Simulation summary

| compound | space group | system | method | remark | electron affinity [eV] |
|---|---|---|---|---|---|
| (110) c-boron phosphide surface | - | 6.4-Å-thick slab | HSE06@PBE | - | 4.78 |
| rhombohedral Bi2SSeTe | #160 | free-standing 2D crystal, thickness of 3 layers | optB88-vdW | doubtful | 4.51 |